formula & space group & case & functional & remark & result \\
\hline
monoclinic P2 Pt5 & C2/c, no. 15 & relaxed using the r2SCAN functional, b the shortest axis and a the longest & DFT (PBEsol) & - & mean Fermi velocity v$_F$ 4.30 ×10⁵ m/s \\
amorphous SiO$_2$ with 4.1 OH/nm² & - & butanal adsorbed, at a gas pressure of 10 Pa, in a 1.45 nm² simulation cell & transition-state theory on r2SCAN+rVV10 & not checked against measurements; one patch of a glass that a learned potential made; the slab has a lower form & log10 θ$_{mol}$,eq (fractional, non-reactive) at 250 °C -3.2 \\
the gas-phase dissociative ionization e⁻ + FeF3 → FeF2⁺ + F + 2 e⁻ & - & - & r2SCAN-D4//ωB97X-D3(BJ) & not checked against measurements & thermochemical threshold at 0 K 14.32 eV \\
the gas-phase dissociative ionization e⁻ + AlClI → AlI + Cl⁺ + 2 e⁻ & - & - & ωB97M-V//ωB97X-D3(BJ) & not checked against measurements & thermochemical threshold at 0 K 15.93 eV \\
O vacancy in the vicinity of the a-InGaZnO$_4$/a-SiO$_2$ interface & - & 2.2 Å from interface 1 on the amorphous InGaZnO$_4$ side & TASK & one site in one model; a metastable level in HSE06; the same calculation in HSE06 missed its lab check & E$_t$ − E$_v$ (+1/0), a-InGaZnO$_4$ 1.12 eV \\
a free-standing (011) film of 8 cation layers cut from polar orthorhombic (Pca21) HfO2 & - & polar axis c, with 3 H2O taken up on each face and 1 × (H⁺ taken off on the positive face and H⁺ added on the negative face) per 37 Å² cell & r2SCAN+rVV10 & the same calculation in HSE06 missed its lab check; some molecules are loosely bound and turn easily; sensitive to the arrangement of H; the k-mesh can miss a band edge & bulk-referenced ionization potential of the positively polarized surface 6.55 eV; ionization energy from the bulk VBM at the negative polar surface 6.63 eV \\
Al3Li & Pm-3m & 0.2 at.% excess Al & r2SCAN + transition-state theory with r2SCAN vibrations & this method missed its lab check on diffusion in compounds; a lower path may exist & E$_a$ of the net-transport (non-tracer) diffusivity of Al at 300 °C 1.71 eV; log₁₀(D / cm² s⁻¹) for net Al transport at 100 °C (non-tracer) -24.2; log₁₀(D / cm² s⁻¹) for net Al transport at 300 °C (non-tracer) -16.1; log₁₀(D / cm² s⁻¹) for net Al transport at 400 °C (non-tracer) -13.9; Arrhenius prefactor of the net-transport (non-tracer) diffusivity of Al 0.09 cm²/s; activation volume for net-transport (non-tracer) diffusion of Al 0.95 atomic volumes \\
Mg–Rh pair (neutral atoms, isolated) & - & spin treatment: unrestricted, state: lowest found & scalar-relativistic r2SCAN & - & number of excess majority-spin electrons at a distance of 2 Å 1 \\
CH$_3$CH$_2$CH$_2$CH$_2$(ads) → CH$_3$CH$_2$CH$_2$CH(ads) + H(ads) on NiSi(010) (Ni/Si termination, b < a < c) & - & - & optB88-vdW//rev-vdW-DF2 & not checked against measurements & ΔE$_r$ (each adsorbed species calculated separately) -0.03 eV \\
gaseous N2H⁺ & - & singlet, cation of: diazenyl radical & ωB97X-D3(BJ) & - & Hirshfeld charge q of the N atom without N–H bonds 0.34 e; NH group charge (Hirshfeld) 0.67 e \\
Si$_{36}$N$_{22}$C$_{28}$H$_{54}$ model of a-SiCN:H at 39 at% H & - & reaction Si-H + NH3 → Si-NH2 + H2 of one molecule with one Si-H bond, at one 1.49 Å bond picked for a low product, with the attacked Si bonded to 1 H, 2 N and 1 C, and the leaving H to 1 Si & transition-state theory on r2SCAN+rVV10 & not checked against measurements; the glass is a bond-switching model; other bonds change too; may be several orders of magnitude too high; no tunnelling or back reaction & log₁₀ k (k in s⁻¹, from the reactant complex, 25 °C) -11.5; reaction rate per bond at 25 °C in equilibrium with a gas reservoir at 1 bar (log10 of the value in s⁻¹) -14.7 \\
the reaction Mo(CO)6(g) + 2 SiH4(g) → MoSi2(s) + 6 CO(g) + 4 H2(g) & - & - & CCSD(T) with measured sublimation enthalpies and rev-vdW-DF2's formation energy of the solid & - & reaction enthalpy at 298 K 0.58 eV \\
gas-phase abstraction pathway from RhH(CO)$_4$ + H to Rh(CO)$_4$ + H$_2$ & - & - & ωB97X-D3(BJ) & - & entropy change of the reaction at 298 K and 1 bar 21.9 J/(mol K); ΔZPVE from reactants to products 2.3 kJ/mol \\
Br–Ta pair (neutral atoms, isolated) & - & state: lowest found, energy reference: free atoms & scalar-relativistic ωB97M-V & not checked against measurements; lacks spin-orbit coupling, which matters here & potential energy of interaction with the atoms 1.1 Å apart 132.2 eV; potential energy of interaction with the atoms 1.2 Å apart 86.81 eV; potential energy of interaction with the atoms 1.3 Å apart 55.90 eV; potential energy of interaction with the atoms 1.4 Å apart 35.51 eV; potential energy of interaction with the atoms 1.5 Å apart 21.97 eV; potential energy of interaction with the atoms 1.6 Å apart 12.89 eV \\
reaction MoH2Cp2* → MoH2(cyclo[CCHCHCHCH])(Cp)* + H* on Mo(110) precovered with 11.4 H per nm² & - & A = 1.75 nm² & RPBE//rev-vdW-DF2 & the barrier may be far too high, as the path may not begin at the reactant's lowest pose & E$_a$,app (from the gas-phase reactant) -0.20 eV \\
clean TiN(100) surface & - & reaction MeSH → SMe* + H* (by S-H scission, with the H going to the surface's N; MeSH = methanethiol), supercell area of 1.16 nm² & r2SCAN+rVV10 & - & length of the H-N bond created by the reaction, measured in the product 1.05 Å \\
amorphous gallium zinc oxide with an atomic Ga:Zn ratio of 5:1 & - & O atom (bonded to 3 Ga and 1 Zn; to 2 Ga and 1 Zn without the defect; 2.32 Å from the defect) at interstitial H (charge +1; as a hydroxyl; nearest metals Ga at 2.3 Å, Ga at 2.4 Å, Ga at 2.5 Å, Ga at 2.5 Å and Ga at 3.1 Å) & LAK on r2SCAN geometries & such values missed their lab check; a learned potential made the glass; the sign means little, as η is near 1 & oxygen-17 quadrupolar coupling C_Q 2.26 MHz \\
SiF$_2$I adsorbate on the silicon-terminated (111) face of TiSi$_2$ in the C54 structure & - & - & r2SCAN+rVV10//rev-vdW-DF2 & the same calculation in rev-vdW-DF2 missed its lab check & energy of formation from HF(g), SiH$_4$(g), HI(g) and H$_2$(g) -4.13 eV \\
amorphous oxide with a metal composition of In:Ga:Zn = 1:2:1 & - & O atom (bonded to 1 In and 3 Ga at 1.91 to 2.58 Å), pristine, quenched model 3 & HSE06 on r2SCAN geometries & such values missed their lab check; a learned potential made the glass & oxygen-17 quadrupolar coupling C_Q 4.84 MHz \\
interstitial H near the interface of HfO2/SiO2 on Si(110) & - & 2.7 Å into the amorphous SiO2 from interface 3, the second interface of SiO2 with HfO2, bonded to 1 O at charge +1, bonded to 1 Hf at charge -1, Fermi level at the VBM of Si, against H2 molecules & hybrid DFT (HSE06) & one site in one model; not checked against measurements & E$_f$ (q = 0) 2.28 eV \\
Sb_2/CH$_3$–Si(111) (one CH$_3$ on each top-layer Si atom) & - & lowest-lying isomer found, unreacted with the support & r2SCAN+rVV10 & this method missed its lab check & cluster binding energy per atom vs. separated adatoms on the surface (positive = bound) 1.39 eV; single-atom removal energy, referenced to an isolated adatom on the surface 2.78 eV; mean adsorption energy per atom relative to free atoms (positive = exothermic) 1.54 eV \\
F-loss channel forming HfF(NH$_3$)⁻ in DEA to gaseous HfF$_2$(NH$_3$) & - & - & PBE0-D3(BJ)//ωB97X-D3(BJ) & not checked against measurements; the spin-orbit correction may lower a closed shell slightly too much; a ground state's spin is unsure & thermochemical threshold at 0 K 6.36 eV \\
HfO$_2$, tetragonal, S.G. P42/nmc, cation sites 6.25% Sc and 6.25% Nb & - & zero pressure, one Hf$_{28}$Sc$_2$Nb$_2$O$_{64}$ SQS & DFT (r2SCAN) & the same calculation in r2SCAN+rVV10 missed its lab check; the tetragonal cell is distorted, and is tetragonal only on average; the cell is held, and may deform if free; linear only in small fields; functionals disagree widely & mean static dielectric constant at fixed strain 51.8; lowest principal static κ at fixed strain 18.1; intermediate principal static dielectric constant at constant strain 57.7; largest eigenvalue of the static dielectric tensor at fixed strain 79.6 \\
bare Ru(0001) versus amorphous Al2O3 with 7.2 OH per nm² & - & initial uptake of (ethylcyclopentadienyl)(pyrrolyl)ruthenium with no inhibitor, precursor at 10 Pa & transition-state theory on rev-vdW-DF2//r2SCAN+rVV10 (no better than guessing on published processes) & this method missed its lab check on sticking probabilities; first steps on ideal surfaces, not a film's selectivity; one patch of a glass that a learned potential made; the slab has a lower form; this approach missed its lab check on selectivity; uptake on Al2O3 is rough; uptake on Ru(0001) may be too high & log10 of the uptake selectivity for Ru(0001) over Al$_2$O$_3$ (ratio of rates) at 150 °C 0.0; log10 of the uptake selectivity for Ru(0001) over Al$_2$O$_3$ (ratio of rates) at 350 °C 5.8 \\
TiO$_2$ (anatase, 16 f.u.) with 2 of the Ti sites occupied by Gd and 1 of the O sites vacant & - & energetically preferred among sampled configurations, mechanically free, P1 structure & DFT (PBEsol) & not checked against measurements; the anatase cell is probably only metastable & lowest optical phonon frequency at q = 0 (47-atom cell, no non-analytic correction) 50 1/cm; highest long-wavelength optical phonon frequency (47-atom cell, no longitudinal-transverse splitting) 868 1/cm \\
hydroxylated α-Al2O3(0001), with 15.3 bridging OH per nm² & - & C atom (in C5HF6O2, which has no bond to the surface; bonded to 3 F and C; one of 2 alike) of reacted hexafluoroacetylacetone (enol) (split into C5HF6O2 (with no bond to the surface) and H (on O)), coverage 0.73 per nm² & PBEsol ΔSCF on r2SCAN+rVV10 geometries & not checked against measurements; other products may be lower & C 1s binding energy shift relative to gas-phase Hhfac (C bonded to 3 F and C, at 1.32, 1.34, 1.35 and 1.54 Å from its heavy neighbors) -2.25 eV \\
clean silicon (001) 2×1 surface with one antimony atom just beneath the site & - & reaction Si2H6(g) → Si2H5* + H* (dissociative adsorption) at the two atoms of one dimer (bare Si and bare Si), surface supercell of 2.36 nm² & transition-state theory on rev-vdW-DF2//r2SCAN+rVV10 & r2SCAN+rVV10 missed its lab check on barriers; its electronic state is in doubt & log10 of the surface reaction rate constant in s⁻¹, starting from the adsorbed state, at 800 °C 10.2; log10 of the surface reaction rate constant in s⁻¹, starting from the adsorbed state, at 1000 °C 10.5 \\
amorphous Si$_3$N$_4$ with 4.3 NH$_2$ and 4.3 NH per 100 Å² of surface & - & reaction [C2H3O2]* + Hf(MeCp)2Me(OMe) → Me* + [C2H3O2]Hf(MeCp)2(OMe) (Hf(MeCp)2Me(OMe) = methoxo(methyl)bis(methylcyclopentadienyl)hafnium) at a full inhibitor layer of acetic acid (bound by AcOH + NH2* → C2H3O2* + NH3; 4.3 per nm²), supercell area of 1.16 nm² & r2SCAN+rVV10 & not checked against measurements; an unconfirmed saddle; its edge-sharing tetrahedra may be unusually reactive; one patch of a glass that a learned potential made; the slab has a lower form & transition-state energy relative to the separated reactants 2.00 eV; reaction barrier from the adsorbed state 2.85 eV \\
orthorhombic B1 Co1 Re1 & Pnma, no. 62 & r²SCAN meta-GGA geometry, axes labelled c, a, b from longest to shortest & r2SCAN+SOC + Boltzmann transport with a constant mean free path & the same calculation in r2SCAN missed its lab check; a component's sign depends on the scattering that is assumed; so anisotropic that a polycrystal's value can lie far from the mean & normal Hall coefficient at 295 K (low field along a, negative for n-type conduction) -0.721 ×10⁻¹⁰ m³/C; ordinary Hall coefficient for B ∥ b and ω$_{cτ}$ ≪ 1 at 295 K (R$_H$ < 0 for electrons) -5.68 ×10⁻¹⁰ m³/C; initial slope dρ_H/dB of the ordinary Hall resistivity at 295 K for B ∥ c (negative if electron-like) 1.00 ×10⁻¹⁰ m³/C; 295 K ordinary Hall coeff. (low field, avg. over directions, − for electrons, + for holes) -1.80 ×10⁻¹⁰ m³/C \\
CH$_3$CH$_2$C(O)CHCHCHCH* + O* → CH$_3$CHC(O)CHCHCHCH* + OH* step on the (111) surface of Ni & - & - & harmonic transition-state theory on RPBE//rev-vdW-DF2 & the barrier may be too low, as DFT didn't follow the whole path & log10 k$_{fwd}$ (s⁻¹ per site, unit coverages) at 200 °C 5.9; log10 k$_{fwd}$ (s⁻¹ per site, unit coverages) at 300 °C 7.1; log10 k$_{fwd}$ (s⁻¹ per site, unit coverages) at 400 °C 7.9 \\
gaseous ZnH(NHtBu) & - & name: (tert-butylamido)hydridozinc & ωB97X-D3(BJ) & - & E$_{ZPE}$ 3.933 eV \\
the gas-phase dissociative electron attachment e⁻ + AlH2(tBu) → AlH2⁻ + tBu & - & - & r2SCAN-D4//ωB97X-D3(BJ) & not checked against measurements & thermochemical threshold at 0 K 1.61 eV \\